In5As2P3 (R3m) | PET-MAD-S 1.6 (machine-learned potential) | G$_H$: 27.32 GPa | E$_{Hill}$: 71.35 GPa | elastic constant C$_{11}$: 103.9 GPa | elastic constant C$_{12}$: 42.87 GPa | elastic constant C$_{13}$: 36.07 GPa | elastic constant C$_{33}$: 112.6 GPa
Si$_5$C (No. 119) | SCAN | electronic density of states near the Fermi level (within about 0.2 eV): 0.032 states/eV per atom
RbIrS$_2$ (No. 166) | DD-RSH-CAM | theoretical minimum direct band gap: 2.857 eV
GaAlPSb (No. 24) | MACE-MPA-0 (machine-learned potential) (remark: without LO-TO splitting) | ω$_{max}$(Γ): 371 1/cm